## Sb$_{2}$Se$_{3}$ [Pnma], 2D sheet, 2L
r2SCAN+D4 results
electron affinity: 4.2 eV
lab value: Sb2Se3 (Pnma): electron affinity 4.15 eV

## Au$_{2}$InSn [Pmn2$_{1}$], (100) surface plane, film thickness 4.0 Å
DFT (PBEsol) results
mean distance to the nearest neighbour: 2.779 Å
distance between the film's outermost nuclei: 3.197 Å
shortest distance between two atoms: 2.777 Å

## Ti6Ni7Ga16 [Fm-3m], neutral Ni interstitial, 29-atom cell
DFT (LDA) results
density of states within about 0.4 eV of the Fermi level: 0.459 states/eV per atom

## Ba$_{2}$ScTaO$_{6}$ [P4/mmm], neutral missing oxygen atom (next to 2 Sc), 30-atom supercell, referenced to the pure elements
SevenNet-l3i5 (machine-learned potential) results
defect formation energy: 5.3 eV